DFT results

compound, symmetry, method, "E(trial's own order) − E(lowest order found, collinear or not) [meV per magnetic atom]", noncollinear stabilization energy with the crystal structure held fixed [meV per magnetic atom], E(lowest collinear) − E(noncollinear) [meV per magnetic atom], energy lowering from the most stable planar or collinear to a non-coplanar spin structure [meV per magnetic atom], energy of the FM state above the lowest magnetic order (collinear or noncollinear) [meV per magnetic atom], magnetisation μ₀M with spins free to rotate [T]
ThCr2Si2-type TlCo₂Se₂, #139, r2SCAN meta-GGA, 0.0, 0.0, 0.0, 0.0, 9, 0.00
NiInGaS4, P3m1, r2SCAN meta-GGA, 12.3, 1.0, 0.0, 0.0, 13, 0.00